First-principles data

formula	case	theory	remark	transition level above valence band of amorphous Al2O3 (0/-1) [eV]	transition level above valence band of amorphous Al2O3 (-1/-2) [eV]
O interstitial near the amorphous Al2O3/amorphous SiO2 interface	0.3 Å into the amorphous SiO2 from interface 2, bonded to 1 Al + 1 O + 1 Si at charge 0, bonded to 3 Al at charge -2	TASK	one site in one model; a metastable level in HSE06; its depth differs with its charge; the same calculation in HSE06 missed its lab check	1.12	0.84